DFT (r2SCAN) run on molybdenum nickel silicide (Mo12NiSi3) (Pmmm) finished: ħω_p = 3.63 eV, Fermi velocity vF (rms) = 4.03 ×10⁵ m/s, resistivity–mean free path product (ρλ) = 16.2 ×10⁻¹⁶ Ω m², lowest plasma frequency ωp = 2.60 eV, max. plasma freq. = 4.10 eV, ρ0λ along the best axis = 12.9 ×10⁻¹⁶ Ω m²
r2SCAN+U run on NiFe2(PO4)2 (P21/c) finished: magnetic moment on the nickel atom = 1.71 μB
DFT (r2SCAN) run on ordered Hf0.5Zr0.5Ta2 (F-43m) finished: ħω_p = 4.17 eV, Fermi velocity vF (rms) = 2.67 ×10⁵ m/s, resistivity–mean free path product (ρλ) = 8.43 ×10⁻¹⁶ Ω m², current spin polarisation P = -6 %
DFT (r2SCAN) run on Mg-Cu-Zn compound MgCuZn11 (C2/m) finished: Cu 3d projected DOS at the Fermi level (states/eV per Cu atom) = 0.095, Zn 3d projected DOS at the Fermi level (states/eV per Zn atom) = 0.009
DFT (r2SCAN) run on La-Zn compound La6Zn23 (Fm-3m) finished: K0 = 66 GPa
r2SCAN+rVV10 run on C10H18CdN4O8 (C2/m) finished: electron occupation of the 2p subshell per carbon atom = 2.6, normalized first moment of the occupied C 2p projected density of states about the VBM = -4.51 eV, electron occupation of the 2p subshell per oxygen atom = 4.9, normalized first moment of the occupied O 2p projected density of states about the VBM = -3.41 eV
r2SCAN+rVV10 run on europium thorium telluride (EuThTe6) (Amm2) finished: magnetic moment on the europium atom = 6.69 μB
DFT (r2SCAN) run on La3BC3 (Cmcm) finished: ħω_p = 0.40 eV, Fermi velocity vF (rms) = 1.83 ×10⁵ m/s, resistivity–mean free path product (ρλ) = 603 ×10⁻¹⁶ Ω m², lowest plasma frequency ωp = 0.19 eV, max. plasma freq. = 0.52 eV, ρ0λ along the best axis = 350 ×10⁻¹⁶ Ω m²
DFT (r2SCAN) run on Ag-Zn-Ga compound Ag6Zn5Ga (Cmmm) finished: λ at the reflectance dip = 490 nm, R at the reflectance dip = 64 %
DFT (r2SCAN) run on Na2CaV4O12 (P4/nbm) finished: elastic constant C11 = 93.2 GPa, elastic constant C12 = 33.4 GPa, elastic constant C13 = 30.4 GPa, elastic constant C33 = 73.2 GPa, elastic constant C44 = 32.7 GPa, elastic constant C66 = 30.5 GPa
hybrid DFT (HSE06) run on rhenium indium hydride (ReIn2H5) (I4mm) finished: calculated minimum vertical gap between the valence and conduction bands = 2.10 eV, calculated band gap with SOC = 1.68 eV, calculated min. direct gap (incl. SOC) = 2.01 eV
hybrid DFT (HSE06) run on BaCu(CO3)F2 (Pbcm) finished: calculated band gap = 3.99 eV
DFT (r2SCAN) run on potassium strontium plutonium oxide (KSrPuO4) (Cm) finished: E_above_hull = 40 meV atom⁻¹, cohesive energy = 5.31 eV/atom, crystallographic density Dx = 6.06 g/cc, formation energy with SOC = -2.895 eV/atom
DFT (r2SCAN) run on ytterbium platinum germanide (YbPtGe2) (Immm) finished: average QTAIM charge of Yb = 1.48 e, average QTAIM charge of Pt = -1.30 e, average QTAIM charge of Ge = -0.09 e
DFT (r2SCAN) run on Zr6Cr7 (C2/m) finished: shortest Cr–Cr bond length = 2.56 Å, shortest Zr–Zr bond length = 2.83 Å, shortest Zr–Cr bond length = 2.92 Å
DFT (r2SCAN) run on Ba-Sr-Au-In compound BaSrAuIn (Amm2) finished: average Bader volume of Ba = 32.6 Å³, average Bader volume of Sr = 24.2 Å³, average Bader volume of Au = 42.1 Å³, average Bader volume of In = 42.8 Å³
r2SCAN+rVV10 run on potassium lithium cerium selenide (KLiCeSe3) (P21/m) finished: principal EFG component Vzz at the K site = -0.57 ×10²¹ V/m², K quadrupolar asymmetry parameter ηQ = 0.59, size of the K NMR quadrupolar coupling CQ = 0.824 MHz, frequency of the uppermost K NQR line = 0.435 MHz, principal EFG component Vzz at the Li site = 0.039 ×10²¹ V/m², Li quadrupolar asymmetry parameter ηQ = 0.91
r2SCAN+rVV10 run on CaBr2·H2O (Pnma) finished: calculated band gap = 5.00 eV
DFT (r2SCAN) run on Mg3TaPt4 (P4/mmm) finished: intensity reflection coefficient at 450 nm = 57 %, intensity reflection coefficient at 550 nm = 60 %, intensity reflection coefficient at 633 nm = 66 %, intensity reflection coefficient at 650 nm = 67 %
r2SCAN+U run on magnesium manganese vanadium oxide (MgMnV4O12) (C2) finished: electron occupation of the 3d subshell per manganese atom = 5.1, normalized first moment of the occupied Mn 3d projected density of states about the VBM = -2.28 eV, electron occupation of the 3d subshell per vanadium atom = 2.9, normalized first moment of the occupied V 3d projected density of states about the VBM = -4.32 eV, electron occupation of the 2p subshell per oxygen atom = 4.8, normalized first moment of the occupied O 2p projected density of states about the VBM = -3.44 eV
DFT (r2SCAN) run on Mn-Fe compound MnFe5 (Cm) finished: electron occupation of the 3d subshell per manganese atom = 5.8, mean energy of the filled manganese 3d states measured from the Fermi level = -2.38 eV, electron occupation of the 3d subshell per iron atom = 6.7, mean energy of the filled iron 3d states measured from the Fermi level = -2.70 eV
DFT (r2SCAN) run on jeppeite (K2Ti6O13) (C2/m) finished: shortest Ti–O bond length = 1.76 Å, shortest K–O bond length = 2.68 Å
r2SCAN+rVV10 run on La2Y2CBi2 (I4/mmm) finished: logarithmic volume derivative of the magnetic moment = 3.05, B = 65.5 GPa
hybrid DFT (HSE06) run on C22H32N2NiO10 (P1) finished: calculated minimum vertical gap between the valence and conduction bands = 4.55 eV
hybrid DFT (HSE06) run on double perovskite Sr2FeNbO6 (I4/m) finished: max. abs. magnetic moment per Fe atom (within atomic spheres) = 4.06 μB
DFT (r2SCAN) run on CuHg2InS4 (Pmn21) finished: rigidity modulus = 19.8 GPa, modulus of elasticity in tension = 53.9 GPa, Poisson ratio = 0.36, crystallographic density Dx = 6.24 g/cc, B = 64.2 GPa, universal anisotropy = 0.30
DFT (r2SCAN) run on HfAu5 (Cmmm) finished: imaginary dielectric function ε2 (interband only) at 0.5 eV = 65, imaginary dielectric function ε2 (interband only) at 0.75 eV = 43, imaginary dielectric function ε2 (interband only) at 1 eV = 27, imaginary dielectric function ε2 (interband only) at 1.25 eV = 19, imaginary dielectric function ε2 (interband only) at 1.5 eV = 17, imaginary dielectric function ε2 (interband only) at 2 eV = 13
DFT (r2SCAN) run on Rh-Pt-In compound RhPt5In2 (Pbam) finished: shortest Rh–In bond length = 2.80 Å, shortest Pt–Pt bond length = 2.81 Å
DFT (r2SCAN) run on La2Ni3Al5 (Ibam) finished: average QTAIM charge of La = 1.33 e, average QTAIM charge of Ni = -1.97 e, average QTAIM charge of Al = 0.65 e
DFT (r2SCAN) run on NaCuAsO4 (P21/c) finished: shortest As–O bond length = 1.67 Å, shortest Cu–O bond length = 1.90 Å, shortest Na–O bond length = 2.31 Å
hybrid DFT (HSE06) run on yttrium manganese chromium oxide (YMnCrO6) (P-31c) finished: calculated minimum vertical gap between the valence and conduction bands = 1.90 eV
r2SCAN+rVV10 run on TlGaAl2Cl8 (P-3m1) finished: mean atomic volume = 33.6 Å3/atom